Computed values

Compound & Space group & Theory & Shear modulus [GPa] & Elastic modulus (E) [GPa] & Poisson's ratio σ & Density [g cm⁻³] & Modulus of hydrostatic compression [GPa] & Universal anisotropy & expt. \\
\hline
CaMg6Ga2 intermetallic & P4/mmm & r2SCAN meta-GGA & 25.9 & 64.7 & 0.25 & 2.65 & 43.3 & 0.50 & - \\
barium silver selenide (Ba2Ag2Se3) & C2/m & r²SCAN+rVV10 & 20.6 & 53.9 & 0.31 & 6.15 & 46.5 & 0.37 & - \\
scandium iridium oxide (Sc6Ir2O) & P21/c & r2SCAN meta-GGA & 35.3 & 94.3 & 0.34 & 6.65 & 92.7 & 0.61 & - \\
TaNbRh2Sn2 intermetallic & Pm & r2SCAN meta-GGA & 73.4 & 193 & 0.32 & 10.2 & 175 & 0.02 & - \\
zirconium rhodium copper silicide (ZrRhCuSi2) & I-4m2 & r2SCAN meta-GGA & 77.3 & 203 & 0.31 & 7.08 & 178 & 0.36 & - \\
ε-Ag3Sn & - & r2SCAN meta-GGA & 26.3 & 71.9 & 0.37 & 9.76 & 89.4 & 0.09 & Young's modulus 99 GPa (296 K), density 9.93 g/cm³ (Cu3Ti type (oP8)) \\
Y4ScIr5 intermetallic & P4/mmm & r2SCAN meta-GGA & 51.3 & 138 & 0.34 & 11.8 & 145 & 0.40 & - \\
SrZn4 intermetallic & I4/mmm & r2SCAN meta-GGA & 23.8 & 62.5 & 0.31 & 5.79 & 55.4 & 1.0 & - \\
titanium tantalum vanadium carbide (TiTa2VC4) & P2/m & r2SCAN meta-GGA & 223 & 530 & 0.19 & 10.2 & 285 & 0.04 & - \\
terbium cobalt silicide (TbCoSi) & Pnma & r2SCAN meta-GGA & 63.8 & 156 & 0.22 & 8.16 & 90.3 & 1.2 & - \\
cesium mercury selenide (Cs2HgSe2) & Pbam & r²SCAN+rVV10 & 6.7 & 17.7 & 0.31 & 5.19 & 15.9 & 0.57 & - \\
Rh4ZnAl3 intermetallic & Pmmm & r2SCAN meta-GGA & 114 & 290 & 0.27 & 8.78 & 211 & 0.03 & - \\
Ba3SrN2F2 & Cm & r2SCAN meta-GGA & 23.6 & 61.5 & 0.30 & 5.37 & 51.7 & 0.45 & - \\
terbium tungsten carbide (TbWC2) & Pnma & r2SCAN meta-GGA & 121 & 306 & 0.27 & 11.6 & 217 & 0.12 & - \\
YPtAl6 & P4/mmm & r2SCAN meta-GGA & 53.1 & 135 & 0.27 & 4.92 & 98.8 & 0.23 & - \\
Zr3Au4Al2 intermetallic & C2/m & r2SCAN meta-GGA & 58.4 & 153 & 0.31 & 11.3 & 130 & 0.52 & - \\